Computed values

antimony tribromide (space group C2/m) by PBE+D3(BJ) -> unit cell dimension a 6.981 Å, unit cell dimension b 12.10 Å, c-axis lattice parameter 6.812 Å, density 4.431 g/cm^3, mean NN distance 2.824 Å, cell angle beta (conventional cell) 109.7 degrees; vs measured: SbBr3 (phase not stated): density 4.3 g/cm³ (298 K)
MgSnN2 (space group R3m), C substituting for N (next to 3 Mg and 1 Sn), 1 in 14 by GGA-PBEsol -> unit cell dimension a 3.411 Å, c-axis lattice parameter 16.93 Å, mean dopant–neighbour distance over the 4 closest atoms 2.141 Å, volumetric strain based on volume per atom 1.063 %
Mg3SSeTe (space group P3m1) by GGA-PBE -> unit cell dimension a 4.277 Å, c-axis lattice parameter 10.55 Å
C14 HfAl2 (space group P63/mmc), Sc replacing Hf, 1 in 12 by r²SCAN -> unit cell dimension a 5.226 Å, c-axis lattice parameter 8.669 Å, mean dopant–neighbour distance over the 16 closest atoms 3.123 Å, volumetric strain based on volume per atom 0.376 %
hcp platinum by GGA-PBE -> unit cell dimension a 2.760 Å, c-axis lattice parameter 4.768 Å, density 20.59 g/cm^3, mean NN distance 2.760 Å, minimum distance between any two atoms 2.760 Å; vs measured: Pt (Fm-3m): density 21.4 g/cm³ (at STP)
NbWMo2 (space group Cmmm) by GGA-PBEsol -> unit cell dimension a 3.160 Å, unit cell dimension b 4.485 Å, c-axis lattice parameter 8.956 Å, density 12.26 g/cm^3, mean NN distance 2.711 Å, minimum distance between any two atoms 2.701 Å
Cd5SeTe4 (space group Cm) by GGA-PBEsol -> unit cell dimension a 7.869 Å, unit cell dimension b 4.543 Å, c-axis lattice parameter 18.70 Å
HfTi5N6 (space group C2/m) by GGA-PBE -> unit cell dimension a 13.30 Å, unit cell dimension b 3.047 Å, c-axis lattice parameter 6.089 Å, density 6.940 g/cm^3, mean NN distance 2.107 Å, cell angle beta (conventional cell) 103.3 degrees